Computed values

Lu₂ZrO₅ [C2/m] / DD-r2SCANH with spin-orbit coupling / calculated bandgap: 5.86 eV
K4LiNb5O15 [Pm] / r2SCANh / formation energy from the elements: -2.77 eV/atom
SrHgAl [Pnma] / DFT (r2SCAN) / formation energy from the elements: -0.43 eV/atom
FeCoP [Pnma], double counting: fixed, bands: r2scan, kelvin: 600 / r2SCAN+DMFT at 600 K with no U on the anions and a fixed double counting, paramagnetic, with an assumed rate for phonons / DMFT resistivity in the paramagnetic state at 600 K: 192 μΩ·cm
ordered In₀.₇₅Ga₀.₂₅Sb [I4̄2m] / r2SCAN+rVV10 / volumetric mass density: 5.67 g/cm³ / formation energy with respect to competing phases: 5 meV/atom / E_coh: 2.97 eV/atom
CeZrSb [I4/mmm] / DFT (r2SCAN) / atomic volume: 27.6 Å^3/atom
TiSn₇O₁₆ [Immm] / DFT (r2SCAN) / volumetric mass density: 6.61 g/cm³ / formation energy with respect to competing phases: 15 meV/atom / E_coh: 5.08 eV/atom
NiV₂O₄(SO₃)₂ [P1̄] / r2SCAN+U / max. atomic moment: 1.71 μ_B / magnetization: 0.00 T / min(E_non-FM) − EFM: -2 meV per magnetic atom
TmPtAs [P6₃/mmc] / r2SCAN, with independent particles / imaginary refractive index k of the film at 193 nm: 1.81 / n_film(193 nm): 2.09 / film thickness required to reach an optical density of 3 at 193 nm: 58 nm
sulvanite-type Cu₃NbS₄ / TASK / calculated bandgap: 2.06 eV
Y5Cu2Te2 [Cmce], (100) surface / r2SCAN+rVV10 / WF: 3.73 eV
orthorhombic CaNbO₃, (0 1 2) surface / DFT (r2SCAN) (remark: perhaps lowered by a distortion) / surface energy: 1.29 J/m²
Sr₂ZnSi₃ [Fmmm] / r2SCAN with the coupling to phonons / r2SCAN electronic specific heat coefficient γ, including any spin-orbit correction: 11.09 mJ/(mol K²)
Hg3TiS2F6 [P-3m1], (01-11) surface / r2SCAN+U+rVV10 (remark: perhaps lowered by a distortion) / surface energy: 0.53 J/m²
La3Au3Bi4 [I-43d] / MPB, on r2SCAN with the gap of HSE06 (remark: the shortest wavelength that was tried) / shortest wavelength with anomalous dispersion in a waveguide: 1826 nm
Nd₃Rh₂Ge₂ [Pbcm] / DFT (r2SCAN) / formation energy from the elements: -0.93 eV/atom
ordered HgSe₀.₂₅S₀.₇₅ [Pmn2₁] / r2SCAN+rVV10 / atomic volume: 26.4 Å^3/atom
CuIrO4 [Cmmm] / r2SCAN+DMFT at 600 K / sensitivity of the electrical resistivity to a factor-of-ten decrease in the assumed scattering rate: 88 %
TiN / DFT (PBEsol) / ρel-ph (T = 300 K, lowest-resistivity direction): 13.69 μΩ·cm / ratio of the resistivity along the least conductive direction to that along the most conductive: 1.00 / Ziman resistivity ρe-ph at T = 77 K: 0.84 μΩ·cm / relative temperature coefficient of the electron-phonon resistivity, d(ln ρ)/dT, at 300 K: 0.447 % per K / Drude relaxation time at 300 K: 5.7 fs / Drude plasma frequency ωp from PBEsol: 7.92 eV; vs observed: plasma energy = 7 eV
La₂YO₃ [P3̄m1] / DFT (r2SCAN) / ρ(300 K) for 8 nm × 8 nm wire (r2SCAN, SOC-corrected where applicable): 62.7 μΩ·cm / Drude relaxation time at 300 K (r2SCAN, with any spin-orbit correction): 4.5 fs / phonon-limited resistivity at 77 K from the Ziman formula (r2SCAN, including any spin-orbit correction): 7.52 μΩ·cm / ħω_p (r2SCAN, incl. any SOC correction): 4.69 eV / phonon-limited TCR at 300 K (r2SCAN, including any SOC correction): 0.374 % per K / ratio of the resistivity along the least conductive direction to that along the most conductive: 1.03
Sc3PdCu8 [R-3m] / DFT (r2SCAN) / formation energy from the elements: -0.26 eV/atom
ZnMnGa₄Se₈ [P4̄], temperature: 300 / Boltzmann equation in PBEsol (remark: without scattering by spins) / average lattice thermal conductivity at 300 K from the Boltzmann transport equation (PBEsol): 5.30 W/(m K) / PBEsol Boltzmann-transport lattice thermal conductivity κl along the lowest-κ direction at 300 K: 4.81 W/(m K) / max/min anisotropy ratio of κ_lat at 300 K from Boltzmann transport calculations using the PBEsol functional: 1.30
orthorhombic La2CoO4 [Cmce] / r2SCAN+U / magnetic moment per atom: 0.00 μB/atom
double perovskite La₂NiTiO₆, temperature: 300, grain: 50, mass of: La, mass: 88.9 / Boltzmann equation in r2SCAN+U, with La's mass set to 88.9 (remark: without scattering by spins) / κph along b (300 K, Peierls–Boltzmann equation, r²SCAN+U, mass substitution on one element): 4.05 W/(m K) / phonon thermal conductivity in the c direction at 300 K from the BTE with r2SCAN+U force constants and an artificial mass for one element: 4.70 W/(m K) / directionally averaged κL (300 K, 50 nm grains, r²SCAN+U phonon BTE, one element's mass modified): 2.56 W/(m K)